Calculated properties

Formula & Space group & System & experimental value & Theory & Result \\
\hline
cubic barium titanate & - & -3% (110) biaxial strain & unstrained BaTiO3 (Pm-3m): band gap = 3.41 eV (thermal gap from high-temperature equilibrium conductivity (above 600 C), conductivity minimum vs PO2) & DFT-HSE06 & calculated band gap 2.94 eV \\
BiSbTe$_{2}$ & P3m1 & -3.6% (0001) biaxial strain & - & MACE-MPA-0+D3(BJ) (machine-learned potential) & lowest optical phonon at the zone centre (negative if imaginary) 19.93 cm⁻¹ \\